Simulation summary

Q: What does DFT-r2SCAN give for GdPdZn (P-62m)?
A: The resistivity–mean free path product along the worst axis is 25.9 ×10⁻¹⁶ Ω m².

Task: estimate the DFT-r2SCAN result for ZrMn6GaGe5 (P-6m2, hexagonal).
Answer: resistivity–mean free path product along the worst axis 63.2 ×10⁻¹⁶ Ω m²

Q: What does r2SCAN+rVV10 give for HgSn2Bi2 (P4/mbm, tetragonal)?
A: The resistivity–mean free path product along the worst axis is 19.7 ×10⁻¹⁶ Ω m².

Task: estimate the DFT-r2SCAN result for Sc8Ru2Ag (Imm2, orthorhombic).
Answer: resistivity–mean free path product along the worst axis 56.1 ×10⁻¹⁶ Ω m²

Q: What does DFT-r2SCAN give for CaPt3Al6 (P21/m, monoclinic)?
A: The resistivity–mean free path product along the worst axis is 31.0 ×10⁻¹⁶ Ω m².

Q: What does DFT-r2SCAN give for Ca2NiRhZn (Imm2, orthorhombic)?
A: The resistivity–mean free path product along the worst axis is 22.7 ×10⁻¹⁶ Ω m².

Q: What does DFT-r2SCAN give for MgZn2In (P4/mmm)?
A: The resistivity–mean free path product along the worst axis is 8.25 ×10⁻¹⁶ Ω m².

Task: estimate the DFT-r2SCAN result for VFeNiRu (Pmmm, orthorhombic).
Answer: resistivity–mean free path product along the worst axis 11.0 ×10⁻¹⁶ Ω m² and current spin polarization -39 %